DFT results

| crystal | space group | system | method | N(E) within ~0.4 eV of E_F [states/eV per atom] |
|---|---|---|---|---|
| In8Sn3Sr3 | C2/m | - | SOGGA | 0.400 |
| Cu3SbSe4 | P-43m | neutral Cu-site vacancy (V_Cu), cell size N_atoms = 32 | r2SCAN | 0.472 |
| TiTaMo2Co12 | P-6m2 | neutral Ti-on-Mo antisite, 48-atom cell | r2SCAN+SOC | 0.882 |
| BaPdP | P213 | neutral Pd-on-P antisite, 24-atom cell | HISS | 0.337 |